First-principles data

Compound  System  Theory  Remark  Result
C-doped InP (F-43m, 6.1×10²⁰ cm⁻³, 3.12% of P sites substituted)  neutral dopants in a periodic supercell, lattice constants fixed at the undoped r2SCAN+rVV10 values, without SOC  TASK on r2SCAN geometries  not checked against measurements  Fermi-surface band velocity as a fraction of the undoped band's, corrected for folding by the dopant superlattice 0.98; Bloch character of the unfolded band at the Fermi energy 98 %; fraction of the band's weight on carbon at the Fermi surface 3.0 %; host band weight on the substitution site before doping (at the Fermi surface) 2.3 %
Y-doped ZnO (P63mc, 6.25% of Zn sites substituted, 2.6×10²¹ cm⁻³)  regularly spaced neutral dopants, constrained to the pristine r2SCAN cell, no SO coupling  DFT-r2SCAN  not checked against measurements  Fermi-surface band velocity as a fraction of the undoped band's, corrected for folding by the dopant superlattice 1; Bloch character of the unfolded band at the Fermi energy 93 %; fraction of the band's weight on yttrium at the Fermi surface 3.3 %; host band weight on the substitution site before doping (at the Fermi surface) 2.6 %
S-doped GaAs (F-43m, 6.9×10²⁰ cm⁻³, 3.12% of As sites substituted)  regularly spaced neutral dopants, constrained to the pristine r2SCAN cell, no SO coupling  LAK on r2SCAN geometries  not checked against measurements  Fermi-surface band velocity as a fraction of the undoped band's, corrected for folding by the dopant superlattice 0.93; Bloch character of the unfolded band at the Fermi energy 70 %; fraction of the band's weight on sulfur at the Fermi surface 5.8 %; host band weight on the substitution site before doping (at the Fermi surface) 1.2 %
3C-SiC (F-43m) with As on 0.926% of the C sites (4.5×10²⁰ cm⁻³)  periodic array of neutral dopants, at the undoped r2SCAN lattice, no spin-orbit coupling  LAK on r2SCAN geometries  not checked against measurements  Fermi-surface band velocity as a fraction of the undoped band's, corrected for folding by the dopant superlattice 1.01; Bloch character of the unfolded band at the Fermi energy 85 %; fraction of the band's weight on arsenic at the Fermi surface 1.6 %; host band weight on the substitution site before doping (at the Fermi surface) 0.2 %
Si3Ge (P-4m2) with C on 2.08% of the Si sites (7.5×10²⁰ cm⁻³)  ordered alloy, periodic array of neutral dopants, site beside 4 Si, at the undoped r2SCAN lattice, site symmetry -42m, no spin-orbit coupling  TASK on r2SCAN geometries  not checked against measurements; another form is close in energy, and other methods may prefer it  v_doped/v_undoped (conduction band velocity, supercell folding corrected, at the filling level for one electron per dopant) 0.95; spectral weight retained by the unfolded CB at the energy that one electron per dopant would fill it to 93 %; carbon admixture in the conduction band at the level reached if each dopant gave one electron 1.8 %; pre-doping CB weight on the replaced atom at E_F for 1 e⁻ per dopant 1.6 %
Ti-doped InGaZnO4 (R3m, 6.25% of Zn sites, 7.7×10²⁰ cm⁻³)  Ga and Zn on separate crystal planes, periodically arranged neutral dopants, cell fixed to the undoped r2SCAN one, spin-orbit interaction omitted  DFT-r2SCAN  not checked against measurements  Fermi-surface band velocity as a fraction of the undoped band's, corrected for folding by the dopant superlattice 0.94; Bloch character of the unfolded band at the Fermi energy 91 %; fraction of the band's weight on titanium at the Fermi surface 4.4 %; host band weight on the substitution site before doping (at the Fermi surface) 0.5 %
crystalline germanium (Fd-3m) doped to 1.4×10²¹ cm⁻³ with substitutional boron (3.12 atomic percent)  regularly spaced neutral dopants, constrained to the pristine r2SCAN cell, no SO coupling, CBM assigned to the L point  LAK on r2SCAN geometries  not checked against measurements  Fermi-surface band velocity as a fraction of the undoped band's, corrected for folding by the dopant superlattice 0.98; Bloch character of the unfolded band at the Fermi energy 98 %; fraction of the band's weight on boron at the Fermi surface 2.3 %; host band weight on the substitution site before doping (at the Fermi surface) 3.1 %
heavily doped InGaZnO4 (R3m) in which 1.4×10²¹ silicon atoms per cm³ replace 11.1% of the gallium atoms  Ga and Zn on separate crystal planes, periodically arranged neutral dopants, cell fixed to the undoped r2SCAN one, spin-orbit interaction omitted  LAK on r2SCAN geometries  not checked against measurements  Fermi-surface band velocity as a fraction of the undoped band's, corrected for folding by the dopant superlattice 0.99; Bloch character of the unfolded band at the Fermi energy 98 %; fraction of the band's weight on silicon at the Fermi surface 0.9 %; host band weight on the substitution site before doping (at the Fermi surface) 1.9 %
Mg-doped InP (F-43m, 7.3×10²⁰ cm⁻³, 3.7% of In sites substituted)  neutral dopants in a periodic supercell, lattice constants fixed at the undoped r2SCAN+rVV10 values, without SOC  DFT-r2SCAN  not checked against measurements  Fermi-surface band velocity as a fraction of the undoped band's, corrected for folding by the dopant superlattice 0.96; Bloch character of the unfolded band at the Fermi energy 98 %; fraction of the band's weight on magnesium at the Fermi surface 0.4 %; host band weight on the substitution site before doping (at the Fermi surface) 1.0 %
P-doped SiGe (F-43m, 3.7×10²⁰ cm⁻³, 1.56% of Ge sites substituted)  ordered alloy, neutral dopants in a periodic supercell, undoped r2SCAN lattice parameters, without SOC  TASK on r2SCAN geometries  not checked against measurements  Fermi-surface band velocity as a fraction of the undoped band's, corrected for folding by the dopant superlattice 0.96; Bloch character of the unfolded band at the Fermi energy 90 %; fraction of the band's weight on phosphorus at the Fermi surface 4.0 %; host band weight on the substitution site before doping (at the Fermi surface) 0.8 %
F-43m phase of SiGe with Pb-for-Si substitution at 6.25% of the Si positions (doping level 1.5×10²¹ cm⁻³)  ordered alloy, neutral dopants in a periodic supercell, undoped r2SCAN lattice parameters, without SOC  HSE06 on r2SCAN geometries  not checked against measurements  v_doped/v_undoped (conduction band velocity, supercell folding corrected, at the filling level for one electron per dopant) 1.01; spectral weight retained by the unfolded CB at the energy that one electron per dopant would fill it to 94 %; lead admixture in the conduction band at the level reached if each dopant gave one electron 4.7 %; pre-doping CB weight on the replaced atom at E_F for 1 e⁻ per dopant 3.0 %
Ge (Fd-3m) with P on 0.781% of the Ge sites (3.4×10²⁰ cm⁻³)  periodic array of neutral dopants, at the undoped r2SCAN lattice, no spin-orbit coupling, conduction band edge taken at L  TASK on r2SCAN geometries  not checked against measurements  Fermi-surface band velocity as a fraction of the undoped band's, corrected for folding by the dopant superlattice 0.96; Bloch character of the unfolded band at the Fermi energy 94 %; fraction of the band's weight on phosphorus at the Fermi surface 5.3 %; host band weight on the substitution site before doping (at the Fermi surface) 0.8 %
B-doped Si3Ge (P-4m2, 1.5×10²¹ cm⁻³, 12.5% of Ge sites substituted)  ordered alloy, neutral dopants in a periodic supercell, undoped r2SCAN lattice parameters, without SOC  LAK on r2SCAN geometries  not checked against measurements  Fermi-surface band velocity as a fraction of the undoped band's, corrected for folding by the dopant superlattice 0.99; Bloch character of the unfolded band at the Fermi energy 98 %; fraction of the band's weight on boron at the Fermi surface 3.1 %; host band weight on the substitution site before doping (at the Fermi surface) 4.2 %
F-43m phase of SiGe with Tl-for-Ge substitution at 6.25% of the Ge positions (doping level 1.5×10²¹ cm⁻³)  ordered alloy, neutral dopants in a periodic supercell, undoped r2SCAN lattice parameters, without SOC  TASK on r2SCAN geometries  not checked against measurements; the mass is rough, as the band is strongly mixed  Fermi-surface band velocity as a fraction of the undoped band's, corrected for folding by the dopant superlattice 0.99
2H-MoSe2 (P63/mmc) with Nb on 4.17% of the Mo sites (6.7×10²⁰ cm⁻³)  bulk layered crystal, periodic array of neutral dopants, at the undoped r2SCAN+rVV10 lattice, no spin-orbit coupling  r2SCAN on r2SCAN+rVV10 geometries  not checked against measurements  Fermi-surface band velocity as a fraction of the undoped band's, corrected for folding by the dopant superlattice 0.95; Bloch character of the unfolded band at the Fermi energy 81 %; fraction of the band's weight on niobium at the Fermi surface 5.9 %; host band weight on the substitution site before doping (at the Fermi surface) 3.2 %
InGaZnO4 (R3m) with Zr on 25% of the Zn sites (3.1×10²¹ cm⁻³)  crystal with Ga and Zn in separate layers, periodic array of neutral dopants, at the undoped r2SCAN lattice, no spin-orbit coupling  DFT-r2SCAN  not checked against measurements  Fermi-surface band velocity as a fraction of the undoped band's, corrected for folding by the dopant superlattice 0.95; Bloch character of the unfolded band at the Fermi energy 86 %; fraction of the band's weight on zirconium at the Fermi surface 4.7 %; host band weight on the substitution site before doping (at the Fermi surface) 1.9 %